Computed values

ωB97M-V//r2SCAN+rVV10 run on HfF4(100), reaction HfI2* + F* + SiI4(g) → HfI3* + SiFI3(g) at a top Hf atom (originally bonded to 6 F), 1.52 nm² cell (remark: not checked against measurements; a state may be metastable) finished: ligand uptake energy (negative = exothermic) = 0.37 eV